Formula & System & Functional & Remark & Result \\
\hline
gaseous gallium trifluoride (GaF3) & F atom (bonded to Ga; one of 3 alike), free molecule & all-electron r2SCAN ΔSCF on r2SCAN+rVV10 geometries & its lab check passed, but lacked some of these elements & core-level F 1s binding-energy shift (relative to F bonded to H in gaseous HF) -1.52 eV \\
Sn_i in amorphous Ni$_{50}$Zr$_{50}$ & initial guess: largest voids, structure relaxed, mean across sites & PBEsol on r2SCAN geometries & the same calculation in r2SCAN missed its lab check; a learned potential made the glass; some hops end in hardly any well; single hops understate the barrier to diffusion & barrier of the easiest single hop 1.06 eV \\
Zn_5 on α-cristobalite SiO$_{2}$(101) with 4.9 F/nm² & lowest-energy flat-lying configuration & r2SCAN+rVV10 & the flat form isn't level & shortest Zn-Zn distance within the cluster 2.69 Å; shortest distance to a surface F atom 3.13 Å; net Bader charge on the cluster 0.15 e; net Hirshfeld spin moment on the cluster 0.0 μB; adhesion energy against the free cluster frozen in this shape (positive if bound) 0.55 eV \\
amorphous InGaZnO4 with 6.9 OH per nm² & band of the twist of SiH2 bonded to two O (one mode per cell) at the reacting site after the step O-SiH3* + H2O → O-SiH2(OH)* + H2 (earlier: SiH3(NiPr2) binds at O-H and loses NiPr2 as HNiPr2), 1.2 nm² cell & r2SCAN+rVV10 & such values missed their lab check in r2SCAN+rVV10; one small patch, and a learned potential made the glass; the product may have lower forms & harmonic wavenumber 730 cm-1; harmonic wavenumber with D in place of H 542 cm-1 \\
amorphous hydrogenated silicon with 10 at.% hydrogen content (simulated as H$_{12}$Si$_{108}$) & reaction Si-H + HCl → Si-Cl + H2 of one molecule with one Si-H bond, at one 1.5 Å bond picked as typical, with the attacked Si bonded to H at 1.50, Si at 2.33, Si at 2.35 and Si at 2.48 Å, and the leaving H to 1 Si, in the product & r2SCAN+rVV10 & a learned potential made the glass & Bader charge of the attacked Si 0.46 e; Bader charge of the molecule's Cl -0.76 e \\
reaction AlI3* → AlI2* + I* on Al-terminated γ-TiAl(110) precovered with 8.8 Cl per nm² & slab cell with a surface area of 1.37 nm² & RPBE//rev-vdW-DF2 & the layer has a lower arrangement that the search missed; the surface itself rearranges; the layer rearranges into a higher form than its reference, and a lower one may exist; the search may have missed a lower arrangement of the layer; may include a further rebuilding of the surface; the layer is metastable; any barrier to entering the layer is left out & energy of the transition state relative to the gas-phase reactant 0.34 eV \\
the reaction CH3CH2OH* → CH3CHOH* + H* on Ir(111) precovered with 1.9 (EtCp) per nm² & 1.61 nm² cell & r2SCAN+rVV10//rev-vdW-DF2 & the same calculation in rev-vdW-DF2 missed its lab check on clean surfaces' barriers & activation barrier from the adsorbed reactant 0.63 eV; reverse activation barrier from the separately adsorbed products 0.78 eV \\
the reaction Cu(cod)* → Cu* + cod* on Al/Cu-terminated η2-CuAl(001) (axes b < c < a) & cod: 1,5-cyclooctadiene & harmonic transition-state theory on r2SCAN+rVV10//rev-vdW-DF2 & the same calculation in rev-vdW-DF2 missed its lab check on barriers & log10 of the forward rate constant in s⁻¹ (200 °C) -2.5; log10 of the forward rate constant in s⁻¹ (300 °C) 0.2; log10 of the forward rate constant in s⁻¹ (400 °C) 2.2; log10 of the backward rate constant in s⁻¹ (300 °C, per site at unit coverages) 5.4 \\
wurtzite ZnO(0001) with a bridging hydroxyl coverage of 5.6 OH/nm² & reaction O-H* + O-InMe2* → (O)2InMe* + CH4 (later ligand exchange; following O-H* + InMe3 → O-InMe2* + CH4; the grafted In is bonded to one O and one OH of the surface), in-plane supercell area 1.08 nm² & rev-vdW-DF2//r2SCAN+rVV10 & r2SCAN+rVV10 missed its lab check on barriers; may be largely strain; the polar slab has an unscreened field & activation barrier (from an intermediate) 0.98 eV; reverse barrier (from an intermediate) 0.76 eV \\
germanium & vacancy next to substitutional Ga, at the measured lattice, charge 0, spin 1/2, about Cs symmetry, nucleus: Ge with 4 Ge at 2.45 to 2.48 Å, 2.48 Å from the atom with the most spin, mean of 2 alike & hybrid DFT (HSE06) & sensitive to the k-mesh; rough, as it's sensitive to the k-mesh; the isotropic part lacks core polarization & isotropic ⁷³Ge hyperfine coupling a -8.54 MHz; axial ⁷³Ge hyperfine coupling b (A∥ = a + 2b) -2.46 MHz \\
sinoite (disilicon dinitride oxide) & N-on-O antisite defect, spin state with total moment 2 μB for defect charge +1 and 1 μB for defect charge 0, metastable form of the defect at charge 0 & hybrid DFT (HSE06) & - & mass-weighted displacement ΔQ between the charge states (+1/0) 1.68 amu^½ Å; largest displacement of an atom between the charge states (+1/0) 0.30 Å \\
HCO on O-precovered Ru(10-15) (8.9 O/nm²) & slab cell with a surface area of 1.35 nm² & optB88-vdW//rev-vdW-DF2 & the same calculation in rev-vdW-DF2 missed its lab check on clean surfaces; the layer rearranges into a higher form than its reference, and a lower one may exist; the search may have missed a lower arrangement of the layer & formation energy (against CH4(g), H2O(g) and H2(g)) 1.45 eV; change in adsorption energy from the clean surface (positive if weaker) 0.74 eV \\
corundum (aluminum(III) oxide) & O vacancy defect next to an O vacancy defect, total magnetization (μB): 1 for q = -1, 0 for q = -2 & DFT (r2SCAN) & such energies were too low in their lab check & vertical photoionization energy (electron release from charge -2) 1.50 eV; vertical emission energy if radiative (hole capture at charge -2) 5.65 eV \\
SiO2 on Si(001) & O atom (bonded to 2 Si at 1.61 to 1.63 Å with an angle of 152°; 3.2 Å from the defect's centre; 0.4 Å into the amorphous SiO2 from the interface) at a regular Si-Si bond with added H (charge +1; 0.1 Å into the Si from the interface) in a stack & HSE06 ΔSCF & atoms' shifts narrowly missed their lab check; one small model of the interface; the passivant doesn't stay bonded at the defect; the named bond stays whole, and another breaks & core-level O 1s binding-energy shift (relative to the same atom without the defect) 0.83 eV \\
CNH$_{2}$ adsorbed on the Pt (111) facet & - & r2SCAN+rVV10//rev-vdW-DF2 & the same calculation in rev-vdW-DF2 missed its lab check & formation energy (against CH4(g), NH3(g) and H2(g)) 0.55 eV \\
amorphous In-Ga-Zn oxide (In:Ga:Zn = 4:1:1) & O atom (bonded to 4 In; 2.81 Å from the defect) at an O vacancy holding one H (charge -1; as H on metal; the missing O was bonded to 3 In and 1 Zn; nearest metals In at 1.9 Å, Zn at 2.2 Å, In at 2.3 Å, In at 2.5 Å and Ga at 3.2 Å) & HSE06 on r2SCAN geometries & such values missed their lab check; a learned potential made the glass; it may ionize in a larger cell; metals trap two of the electrons, and in HSE06 such forms are almost never as stable as charge +1 & quadrupole coupling C_Q of ¹⁷O 3.29 MHz \\